{"formula": "reaction Al(CH3CH(CH2)CH3)3* → Al(CH3CH(CH2)CH3)2* + CH3CH(CH2)CH3* on Al/Ni-terminated NiAl(110) precovered with 2.4 Me-amd per nm²", "case": "1.64 nm² cell, Me-amd: N,N'-dimethylacetamidinate", "xc": "r2SCAN+rVV10//rev-vdW-DF2", "remark": "the same calculation in rev-vdW-DF2 missed its lab check on clean surfaces' barriers; the layer rearranges into a higher form than its reference, and a lower one may exist; any barrier to entering the layer is left out", "saddle-point energy with respect to the gaseous reactant [eV]": -0.45}
{"formula": "reaction Rh(C2H4)2(Cp)* → Rh(C2H4)2* + (Cp)* on Rh(111) precovered with 1.3 (Cp) per nm²", "case": "lateral cell area: 1.57 nm²", "xc": "optB88-vdW//rev-vdW-DF2", "remark": "the same calculation in rev-vdW-DF2 missed its lab check on clean surfaces' barriers; the path may rise further; any barrier to entering the layer is left out; only an estimate, as no saddle converged", "saddle-point energy with respect to the gaseous reactant [eV]": -0.65}
{"formula": "the reaction Ru(cymene)(chd)* → Ru(cyclo[C(CH(CH2)(CH3))CHCHC(CH3)CHCH])(chd)* + H* on Ru(10-15) precovered with 0.6 cymene per nm²", "case": "1.69 nm² cell, chd: 1,3-cyclohexadiene, cymene: p-cymene", "xc": "rev-vdW-DF2", "remark": "this method missed its lab check on clean surfaces' barriers; the search may have missed a lower arrangement of the layer", "saddle-point energy with respect to the gaseous reactant [eV]": -4.52, "change in transition-state energy from the clean surface, with both energies relative to the gas [eV]": 0.45}
{"formula": "NH3* → NH2* + H* over Mo(110) carrying 1.1 PhMe/nm²", "case": "lateral cell area: 1.75 nm²", "xc": "optB88-vdW//rev-vdW-DF2", "remark": "the same calculation in rev-vdW-DF2 missed its lab check on clean surfaces' barriers; any barrier to entering the layer is left out", "saddle-point energy with respect to the gaseous reactant [eV]": -0.22}